First-principles data

According to PBEsol on HSE06 geometries, a Cu_Si center in silicon (Si) (charge -2, spin 1/2, about Cs symmetry, nucleus: Si with 1 Cu at 2.31 Å and 3 Si at 2.34 to 2.37 Å, with the most spin) (remark: the isotropic part lacks core polarization) has a ²⁹Si isotropic hyperfine coupling constant of -171 MHz and a silicon-29 dipolar hyperfine coupling constant (A∥ − A_iso)/2 of -20.3 MHz.